Calculated properties

Task: estimate the r2SCAN+rVV10 result for IrWSe5 (P-3m1).
Answer: magnetization M 0.00 μ_B/atom